Crystal; Symmetry; Case; experiment; Functional; Remark; Result
Ca2InPN4; Pmn21; -; -; G0W0@r²SCAN (with r²SCAN's spin-orbit coupling added); -; "computed min. direct gap (G0W0, incl. SOC) 2.29 eV; lowest direct bandgap relative to the fundamental bandgap (one-shot GW with spin-orbit interaction) 0.00 eV"
InTlS; P31m; -; -; r²SCAN+rVV10; -; net magnetization 0.00 Bohr magnetons per atom
NiSrTeO₆; P312; -; -; r²SCAN+U+rVV10; -; "computed smallest valence-to-conduction band separation at the same k-point 1.98 eV; computed band gap with SOC 1.93 eV"
antiperovskite BiCa₃N; -; -; -; r²SCAN+rVV10; -; formation energy per atom -1.25 eV/atom
Y₂₄La₇BaO₄₈; P-1; -; -; DFT-HSE06; the magnetic order is undecided; net magnetization 0.01 Bohr magnetons per atom
Ni₂CeSi₂; I4/mmm; (102) surface plane; -; DFT-r2SCAN; -; specific surface energy 1.60 J m-2
MnRh5Zn6; Immm; -; -; DFT-r2SCAN; -; average volume per atom 13.5 Å³/atom
Ca2Ga2O5; Pbca; -; -; DFT-r2SCAN; -; computed energy band gap 3.88 eV
LuBiO3; R3c; -; -; DFT-HSE06; -; computed smallest valence-to-conduction band separation at the same k-point 4.44 eV
Ru₁₃Mn₃; Amm2; -; -; DFT-r2SCAN; -; "largest local moment 3.43 μ_B; volume magnetization μ_0M 0.08 T; unsigned degree of spin polarisation at E_F 0.00 %; FM stabilisation energy against the most favourable competing order -138 meV per magnetic atom"
NaRbTe₅; Cm; (001) surface plane; -; DFT-r2SCAN; -; specific surface energy 0.16 J m-2
Zn₂OSe; I-42d; -; -; the study of doping limits (r²SCAN, against HSE06's band edges); -; "depth of the n-type pinning level below the bottom of the conduction band -1.04 eV; p-type dopability limit above the valence band edge 0.03 eV"
Ti₇TaC₁₆O₄₈; P-1; -; -; DFT-r2SCAN; -; formation energy per atom -1.96 eV/atom
CaSc2O4; Pnma; -; -; DFT-HSE06; -; "ν of the strongest IR band at the HSE06 level 302 cm-1; IR intensity of the strongest mode (HSE06) 2059 km/mol per formula unit; volume-normalised total infrared band strength at the HSE06 level 82.73 km/mol per Å³; fraction of the total IR intensity in the strongest line (HSE06) 30 %; highest zone-centre vibrational wavenumber from HSE06, excluding the LO shift 699 cm-1"
OsMg₂Sc₃; P-3m1; -; -; DFT-r2SCAN; -; net magnetization 0.00 Bohr magnetons per atom
PbTi₄; I4/m; (001) surface plane; -; DFT-r2SCAN; -; E_vac − E_F 3.60 eV
face-centered cubic palladium; -; non-spin-polarized; Pd (Fm-3m): density = 12.02 g/cm³ (at STP), cohesive energy = 93 kcal/mol, or 4.03 eV per atom (heat of atomization); DFT-r2SCAN; -; "mass density 11.81 g/cm^3; energy of cohesion 4.08 eV/atom"
Pd₃Cs₂Se₄; Fmmm; -; -; DFT-r2SCAN; -; computed energy band gap 1.24 eV
tetraarsenic triselenide; R-3m; -; -; r²SCAN+D4; -; formation energy per atom -0.06 eV/atom
VNi₂Te₃; P6₃/mmc; -; -; DFT-r2SCAN; the magnetic order is undecided; net magnetization 0.00 Bohr magnetons per atom
orthorhombic holmium chromite; -; (100) surface plane; -; DFT-r2SCAN; -; specific surface energy 1.83 J m-2
zirconium monosilicide; Fm-3m; -; ZrSi (phase not stated): density = 5.56 g/cm³ (X-ray); DFT-r2SCAN; -; "mass density 5.03 g/cm^3; energy of cohesion 5.92 eV/atom; Fermi-level density of states 0.197 per eV per atom"
Dy₃Nd; P6₃/mmc; -; -; r²SCAN+rVV10; -; incompressibility 40 GPa
MgPbO₃; R-3; (11-26) surface plane; -; DFT-r2SCAN; -; specific surface energy 1.23 J m-2
Hg3Se2S; Cc; -; -; DFT-HSE06; -; net magnetization 0.00 Bohr magnetons per atom
LaC₂IO₆; C2/c; -; -; r²SCAN+rVV10; -; "shear modulus μ 24 GPa; tensile modulus 64 GPa"
Bi₃Pt₂Sb; P2₁; -; -; DFT-r2SCAN; -; average volume per atom 25.1 Å³/atom
BaNi2Cu3; Cmcm; (110) surface, no spin; -; RPBE; -; E_vac − E_F 2.85 eV
CdSr₃₅Ba₁₈O₅₄; P1; -; -; DFT-HSE06; -; computed energy band gap 4.17 eV
VTi₂O₅; Cmcm; -; -; r²SCAN+U; -; "largest local moment 1.80 μ_B; volume magnetization μ_0M 0.38 T; unsigned degree of spin polarisation at E_F 100 %; FM stabilisation energy against the most favourable competing order 26 meV per magnetic atom"
Lu₆N₅; C2/m; -; -; DFT-r2SCAN; -; "shear modulus μ 124 GPa; tensile modulus 294 GPa"
Hg₃Ti₅; P4/mmm; (001) surface plane; -; DFT-r2SCAN; -; specific surface energy 1.46 J m-2